HISS + one-dimensional multiphonon theory with HSE06 coupling gives the Se(O) defect in monoclinic HfO₂ (3-fold Hf-coordinated O site, mean distance 2.08 Å, total magnetic moment 1 μB for q = +1 and 0 μB for q = 0) (remark: it has rearranged away from the named sites; one charge is never the lowest (negative U); the host also self-traps holes; from an extrapolated curve; such values missed their lab check badly, and real capture can be far faster) a direct multiphonon hole capture cross-section at 300 K, charge state 0 of 6.4e-22 cm².